First-principles data

With rev-vdW-DF2, we obtain for the band of the bend of OH bonded to Hf and Si (one mode per cell) at the reacting site before the step O-HfBr3* + H2O → O-HfBr2(OH)* + HBr (earlier: HfBr4 binds at O-H and loses Br as HBr) on hydroxylated (101) face of α-cristobalite SiO2 with 4.9 OH nm⁻² present as single silanols (A_cell = 1.6 nm²) (remark: not checked against measurements) an infrared intensity (per cell, field normal to the surface) of 110 km/mol.